When substitutional Cd on the Mg site in Mg3RhPd2Ga3 (P-62m, no. 189) (site fraction 1/9) is calculated with DFT-HSE06, the density of states within about 0.4 eV of the Fermi level is 0.328 states/eV per atom.